Computed values

Pr3OsO7 (No. 63) was studied in r²SCAN, where its average net Bader charge per Pr atom equals 2.23 e, its average net Bader charge per Os atom equals 2.33 e and its average net Bader charge per O atom equals -1.29 e.
IrCu5Zn6 (No. 65) was studied in r²SCAN, where its bare intraband plasma frequency ħω_p equals 5.71 eV, its minimum Drude plasma frequency over polarization directions equals 5.16 eV, its lowest plasmon energy equals 13.78 eV, its Q_LSP (−ε′/ε″) at 633 nm equals 1.2, its α_s (opaque sample) equals 27 % and its daylight transmittance of a 10 nm film equals 34 %.
CsRb2NpF8 (I-4m2) was studied in r²SCAN, where its energy above the ground-state hull equals 6 meV atom⁻¹, its cohesive energy per atom equals 4.51 eV/atom, its ρ_calc equals 4.76 g/cc and its formation energy with SOC equals -3.393 eV/atom.
Within r²SCAN, CaFe3Si2 (No. 191) is found to have a volume per atom of 14.6 A^3/atom.
Within r²SCAN, SrRuGa3 (No. 12) is found to have an intensity reflection coefficient at 450 nm of 49 %, an intensity reflection coefficient at 550 nm of 48 %, an intensity reflection coefficient at 633 nm of 49 % and an intensity reflection coefficient at 650 nm of 49 %.
Within r2SCAN+rVV10, C6H9N7O3 (No. 2) is found to have an average QTAIM atomic volume of C of 6.8 Å³, an average QTAIM atomic volume of H of 4.4 Å³, an average QTAIM atomic volume of O of 16.6 Å³ and an average QTAIM atomic volume of N of 13.4 Å³.
RbCuBr2F (No. 11) was studied in r2SCAN+rVV10, where its energy above the ground-state hull equals 52 meV atom⁻¹, its cohesive energy per atom equals 3.23 eV/atom and its ρ_calc equals 4.44 g/cc.
Ag2In5 (I4/mmm) was studied in r²SCAN, where its silver 4d density of states at the Fermi energy per eV per silver atom equals 0.041, its indium 5s density of states at the Fermi energy per eV per indium atom equals 0.14 and its indium 5p density of states at the Fermi energy per eV per indium atom equals 0.30.